DFT results

Task: estimate the r2SCAN+rVV10 result for Ba<sub>3</sub>Si<sub>2</sub>P<sub>4</sub> [C2/c].
Answer: Si–P nearest-neighbor distance 2.20 Å and Ba–P nearest-neighbor distance 3.19 Å

Q: What does r2SCAN+U give for Mn<sub>2</sub>Te<sub>3</sub>O<sub>8</sub> [C2/c]?
A: The n-type DOS effective mass is 4.2 m_0, the effective density of states for electrons at T = 300 K is 2.1e+20 cm⁻³, the E(next same-spin CB) − E(lowest CB) is 0.00 eV, the effective mass of a hole (m*<sub>h</sub>) is 12 m_0, the m*<sub>DOS</sub>,h is 9.9 m_0 and the 300 K effective density of valence-band states N<sub>V</sub> is 7.8e+20 cm⁻³.

Task: estimate the r2SCAN meta-GGA result for AuIn<sub>2</sub>Ga [R3m].
Answer: average Bader charge of Au -0.96 e, average Bader charge of In 0.44 e and average Bader charge of Ga 0.08 e

Q: What does r2SCAN+rVV10 give for Tl2BiScTe4 [P2/m]?
A: The average Bader charge of Tl is 0.47 e, the average Bader charge of Bi is 0.84 e, the average Bader charge of Sc is 1.70 e and the average Bader charge of Te is -0.87 e.

Task: estimate the r2SCAN meta-GGA result for TiFe<sub>4</sub>Al<sub>8</sub> [I4/mmm].
Answer: rigidity modulus 90.4 GPa, Young's modulus 219 GPa, Poisson's coefficient ν 0.21, mass density 4.49 g/cm³, bulk modulus (K) 126 GPa and universal anisotropy 0.38

Task: estimate the r2SCAN meta-GGA result for InCr<sub>2</sub>Se<sub>4</sub> [Fd-3m].
Answer: average atomic basin volume of indium from Bader analysis 22.7 Å^3, average atomic basin volume of chromium from Bader analysis 11.4 Å^3 and average atomic basin volume of selenium from Bader analysis 29.4 Å^3

Task: estimate the r2SCAN meta-GGA result for Y<sub>3</sub>Ir<sub>9</sub>Sn<sub>3</sub>Si<sub>2</sub> [P-62m].
Answer: absorption cross section per particle volume (C<sub>abs</sub>/V) for a small sphere immersed in water, 400 to 700 nm 16 μm²/μm³ and absorption cross section per particle volume (C<sub>abs</sub>/V) for a small sphere immersed in water, 700 to 1350 nm 4.6 μm²/μm³

Task: estimate the r2SCAN meta-GGA result for Nb5Ir4Au [P4/mmm].
Answer: spectral reflectance R(λ) at 450 nm 57 %, spectral reflectance R(λ) at 550 nm 57 %, spectral reflectance R(λ) at 633 nm 52 % and spectral reflectance R(λ) at 650 nm 51 %

Task: estimate the r2SCAN+U shifted to the HSE06 gap result for Ba<sub>2</sub>Co(SeO<sub>3</sub>)<sub>2</sub>Cl<sub>2</sub> [Pnnm].
Answer: n<sub>a</sub>(589 nm) 1.89, index of refraction for b-polarized light (589 nm) 1.82 and refractive index n in the crystallographic c direction at λ = 589 nm 1.89

Q: What does r2SCAN+U+rVV10 shifted to the HSE06 gap give for Tutton salt (NH<sub>4</sub>)<sub>2</sub>Be<sub>2</sub>NiF<sub>8</sub>·6H<sub>2</sub>O?
A: The long-wavelength limit of the optical refractive index n<sub>∞</sub> is 1.41, the electronic contribution to the dielectric constant is 1.99, the 589 nm refractive index is 1.42, the optical birefringence (λ → ∞) is 0.011, the birefringence (λ = 589 nm) is 0.011 and the Abbe number V<sub>d</sub> is 95.

Task: estimate the r2SCAN meta-GGA result for Rh6Zn5Ga [Cmmm].
Answer: electronic density of states at the Fermi level N(E<sub>F</sub>) 0.38 per eV per atom

Q: What does r2SCAN meta-GGA give for HfZrNi<sub>2</sub>Ge<sub>4</sub> [P4mm]?
A: The logarithmic derivative of the magnetic moment with respect to volume is 2.27 and the bulk modulus (K) is 134 GPa.